First-principles data

We ran hybrid DFT (HSE06) on a (110)-oriented CaMgYZn surface [P4mm, tetragonal] (12.6 Å film) and found that its N(E) within ~0.2 eV of EF is 0.726 states/eV per atom.

We ran hybrid DFT (HSE06) on the (110) surface of HfTa4Ir5 [P4/mmm] (8.1 Å film) and found that its theoretical band gap is 0.0 eV.

When V_{Zr}^0 in C3Nb2Zr [Immm, orthorhombic] (30-atom cell) is calculated with hybrid DFT (HSE06), the N(E) within ~0.4 eV of EF is 0.221 states/eV per atom.

We ran DFT-PBEsol on Ni_{V} (7-fold site) in S4V5 [I4/m, tetragonal] (1 in 15) and found that its N(E) within ~0.4 eV of EF is 0.591 states/eV per atom.

We ran hybrid DFT (HSE06) on a (110)-oriented N5Ti2VZr2 surface [I4mm, tetragonal] (8.7 Å film) and found that its N(E) within ~0.2 eV of EF is 0.233 states/eV per atom.

We ran DFT-PBEsol on Rh_{Ge}^0 (site 4 of 4) in Ge4IrRh3 [Pm, monoclinic] (32-atom cell) and found that its N(E) within ~0.4 eV of EF is 0.530 states/eV per atom.

We ran hybrid DFT (HSE06) on Ge_{Nb}^0 in Ge2NbRu3 [P4/mmm, tetragonal] (24-atom cell) and found that its N(E) within ~0.4 eV of EF is 0.303 states/eV per atom.

We ran DFT (r2SCAN) on Te substituting for Se (site 1 of 2) in a sheet of ZrSe2I2 (1 in 12) (remark: doubtful) and found that its electron affinity χ is 4.4 eV.

We ran optPBE-vdW on In substituting for Al (site 2 of 2) in D022 NbAl3 [I4/mmm] (6.67% In) and found that its N(E) within ~0.4 eV of EF is 0.191 states/eV per atom.

We ran hybrid DFT (HSE06) on Mo_{Mn} (11-fold site) in FeGe3Mn5 [P6_3/mcm, hexagonal] (1 in 20) and found that its N(E) within ~0.4 eV of EF is 0.319 states/eV per atom, its electron spin polarization in an energy window around EF is -33.70 %, its net magnetic moment of the simulation cell (spin only) is 74.32 μB and its largest single-site spin moment (m_max) is 3.629 μB.

When a (100)-oriented InPtRh2 surface [I4/mmm, tetragonal] (6.0 Å film) is calculated with HISS, the N(E) within ~0.2 eV of EF is 0.557 states/eV per atom.

When BaFeLa2S5 [I4/mcm, tetragonal] is calculated with HSEsol, the theoretical highest occupied to lowest unoccupied eigenvalue gap is 1.328 eV and the largest single-site spin moment (m_max) is 3.407 μB.